## Cl-Si(100) (2×1, singly terminated dimer atoms) relative to a-SiO2 at a surface OH coverage of 4.1 nm⁻², initial uptake of HfCl4 with no inhibitor, precursor at 10 Pa
transition-state theory on ωB97M-V//r2SCAN+rVV10 (no better than guessing on published processes) results
remark: r2SCAN+rVV10 missed its lab check on sticking probabilities; first steps on ideal surfaces, not a film's selectivity; one patch of a glass that a learned potential made; the limits are for a further step that takes 1 s or no time; the slab has a lower form; this approach missed its lab check on selectivity; uptake on Cl-terminated Si is rough
lower limit of the log10 uptake rate ratio (Cl-terminated Si/SiO2) at 150 °C: -36.5
lower limit of the log10 uptake rate ratio (Cl-terminated Si/SiO2) at 250 °C: -32.6
lower limit of the log10 uptake rate ratio (Cl-terminated Si/SiO2) at 350 °C: -29.9
upper bound on log10 of the ratio of the uptake rate on Cl-terminated Si to that on SiO2 at 150 °C: -27.3
upper bound on log10 of the ratio of the uptake rate on Cl-terminated Si to that on SiO2 at 250 °C: -23.0
upper bound on log10 of the ratio of the uptake rate on Cl-terminated Si to that on SiO2 at 350 °C: -20.0